{"formula": "V₂TaC₂", "sg": "R3̄m, #166", "case": "(112̄0) in-plane biaxial strain of +1.6%, no out-of-plane cell relaxation", "xc": "BEEF-vdW", "theoretical Eg [eV]": 0.00}
{"formula": "Nb₂PdS₆", "sg": "C2/m, #12", "xc": "LDA", "D(E) averaged from about 0.2 eV below to about 0.2 eV above EF [states/eV per atom]": 0.174}
{"formula": "HgCaPH", "sg": "P6₃mc, #186", "xc": "WC", "theoretical Eg [eV]": 0.79}
{"formula": "ZnN₄H₈Cl₂", "sg": "C2/m, #12", "xc": "PBEsol", "enthalpy of formation [eV atom⁻¹]": -0.48}
{"formula": "Rh3Co", "sg": "Pm-3m", "xc": "PBEsol+SOC", "net spin moment [Bohr magnetons per atom]": 0.68}
{"formula": "ZnSnPb₅S₇", "sg": "R3m, #160", "xc": "r²SCAN", "ρ [g cm⁻³]": 6.853, "average distance from each atom to its closest neighbor [Å]": 2.807, "unit-cell parameter a [Å]": 4.100, "c [Å]": 72.14, "mean distance d_avg of the 6 nearest atoms from the S site [Å]": 2.934}
{"formula": "CrRbSe₂O₈", "sg": "P3̄, #147", "xc": "vdW-DF2", "highest spin moment of any atom [μB]": 2.701}
{"formula": "CoNiB", "sg": "Aem2", "case": "+0.75% biaxial strain in the (100) plane", "xc": "PBEsol", "D(E) averaged from about 0.4 eV below to about 0.4 eV above EF [states/eV per atom]": 1.038, "highest spin moment of any atom [μB]": 0.642, "strain energy Es [meV per atom]": 1.380, "mean in-plane stress σ∥ (positive = tensile) [GPa]": 3.478}
{"formula": "NbCrF6", "sg": "P4/mmm", "xc": "PET-OMat-S (machine-learned potential)", "remark": "without LO-TO splitting", "ω_max(Γ) [cm^-1]": 577}
{"formula": "C₁₄H₂₄Si₂", "sg": "C2/m, #12", "xc": "DSH", "theoretical smallest direct gap [eV]": 7.729}
{"formula": "Ag₂Pt₉Cr", "sg": "P4/mmm, #123", "xc": "MACE-MPA-0 (machine-learned potential)", "remark": "without LO-TO splitting", "ω_max(Γ) [cm^-1]": 202}
{"formula": "C₁₀H₁₂N₄O₅Te", "sg": "P1, #1", "xc": "LDA", "remark": "doubtful", "direction-averaged hole mass mh (harmonic mean) [m_e]": 3.781}